DFT results

CsCu2BiCl6 (cesium copper bismuth chloride) in R-3, -3% strain along [0001], no Poisson relaxation
functional: SevenNet-0 (machine-learned potential)
E_strained − E_unstrained: 1.477 meV per atom
σ (uniaxial, tension positive): -0.474 GPa

Ga5P4Sb in R3m
functional: r²SCAN+rVV10
remark: doubtful: the gap is so narrow that the bands may be inverted
hole effective mass m_h* harmonically averaged over directions: 0.206 m_0

RbYO2 in R-3m
functional: DFT (PBEsol)
Voigt–Reuss–Hill shear modulus: 51.51 GPa
aggregate Young's modulus Y (VRH): 129.1 GPa
C11: 192.4 GPa
C12: 54.24 GPa
C13: 36.31 GPa

ZnS in P3m1, -0.5% biaxial strain in the (10-10) plane
functional: Stillinger-Weber (force field)
softest optical mode frequency at q = 0 (negative if unstable): 30.54 cm^-1

AuCdAlTe3 (gold cadmium aluminum telluride) in Cm
functional: HSE06 hybrid DFT
formation energy per atom: -0.45 eV per atom

Mn2FeAl intermetallic in P4/mmm
functional: PBEsol+SOC
magnetic moment: 1.34 μ_B/atom

NbVPt3Zn intermetallic in I4/mmm
functional: DFT (PBEsol)
density of states within about 0.4 eV of the Fermi energy: 0.590 states/eV per atom
Voigt–Reuss–Hill shear modulus: 113.2 GPa
aggregate Young's modulus Y (VRH): 292.8 GPa
largest normal-mode wavenumber at the simulation cell's Brillouin-zone center: 267.0 cm^-1
ΔE_mix vs. P4/mmm V2Pt3Zn and P4/mmm Nb2Pt3Zn: 6.973 meV per atom
ν_VRH: 0.293

Ge2STe in Pmn21
functional: r²SCAN+rVV10
lattice constant a: 3.880 Å
cell length b: 11.02 Å
c-axis lattice parameter: 4.654 Å
density: 5.090 g/cc
mean nearest-neighbour distance: 2.558 Å

MgCd2AsClI2 in Pm
functional: PET-MAD-S 1.6 (machine-learned potential)
softest optical mode frequency at q = 0 (negative if unstable): 28.22 cm^-1

InGa3AlSb5 (indium gallium aluminum antimonide) in R3m, -1% (0001) biaxial strain
functional: PET-OMat-S (machine-learned potential)
E_strained − E_unstrained: 1.865 meV per atom
average in-plane stress (tensile positive): -0.979 GPa

In2SnTeO8 in Cmmm
functional: mBJ
hole effective mass m_h* harmonically averaged over directions: 2.019 m_0

TaNbGe (tantalum niobium germanide) in Fmmm, +2% strain along [001], no Poisson relaxation
functional: r2SCAN meta-GGA
mean nearest-neighbour distance: 2.676 Å
shortest Ta–neighbor distance in the first coordination shell: 2.680 Å
distance from Ta to its farthest first-shell neighbor: 3.363 Å